Computed values

* Pca2_1 HfO₂ (001) slab in vacuum (3 cation layers), polar axis along c, clean surfaces: r2SCAN+rVV10 (remark: not checked against measurements; includes the effect of the field from its faces' net charge; it may have no barrier to the lower form; only metastable) excess stress per surface in the direction of the 5.01 Å cell edge (positive values tensile) 0.75 N/m, half the slab's total excess 2D stress perpendicular to the 5.01 Å lattice vector (tensile positive) -3.31 N/m, absolute in-plane excess shear stress per surface parallel to the 5.01 Å cell edge 0.01 N/m